According to HSE06, Al3CaGe2La2Pt [Amm2] has a calculated E_g of 0.00 eV.

At the LDA level, cristobalite-type GeO2 [P41212] shows a calculated E_g of 3.41 eV. Experiment gives GeO2 (amorphous) an optical gap of 5.63 eV.